Calculated properties

tetragonal MgPd$_6$In (I4mm) by r²SCAN => mean Bader charge (Mg) 1.61 e, mean Bader charge (Pd) -0.41 e, mean Bader charge (In) 0.85 e
trigonal Sr$_3$Al$_2$ZrO$_8$ (P$\bar{3}$m1) by r²SCAN => field gradient Vzz (Al) -3.63 ×10²¹ V/m², field gradient's asymmetry (Al) 0.00, quadrupole coupling size (Al) 12.9 MHz, highest NQR line (Al) 3.86 MHz, field gradient Vzz (Zr) -3.97 ×10²¹ V/m², field gradient's asymmetry (Zr) 0.00
hexagonal Sn$_5$Bi (P6/mmm) by r²SCAN (remark: metallic, and in good metals electrons carry most of the heat) => bulk over shear modulus 1.91, longitudinal sound speed 3.38 km/s, transverse sound speed 1.88 km/s, mean sound speed 2.09 km/s, Debye temperature 203 K, minimum lattice thermal conductivity 0.42 W/(m K)
tetragonal Zr$_2$CoNi$_9$ (P4/mmm) by r²SCAN => resistivity times mean free path along worst axis 36.8 ×10⁻¹⁶ Ω m², spin polarisation of current 21 %
orthorhombic Ti$_5$SnN (Immm) by r²SCAN => elastic constant (C44) 62.6 GPa, elastic constant (C55) 109 GPa, elastic constant (C66) 60.7 GPa
orthorhombic AuBi (Cmcm) by r²SCAN => states at the Fermi level per eV per atom of its element (Au 5d) 0.092, states at the Fermi level per eV per atom of its element (Bi 6s) 0.023, states at the Fermi level per eV per atom of its element (Bi 6p) 0.58
tetragonal ordered Mg$_{0.5}$Zn$_{0.5}$Cu$_2$Al (P4/mmm) by r²SCAN => quadrupole coupling size (Cu) 1.64 MHz, highest NQR line (Cu) 0.887 MHz, field gradient Vzz (Zn) 0.77 ×10²¹ V/m², field gradient's asymmetry (Zn) 0.00, quadrupole coupling size (Zn) 2.26 MHz, highest NQR line (Zn) 0.679 MHz
Ag3RhBr2F6 (C2/m) by r²SCAN => mean Bader charge (Ag) 0.78 e, mean Bader charge (Rh) 1.96 e, mean Bader charge (Br) -0.30 e, mean Bader charge (F) -0.62 e